{"compound": "RbHfZr2TaN5", "space_group": "#156", "method": "DFT-r2SCAN", "total magnetic moment per atom [μB/atom]": 0.0}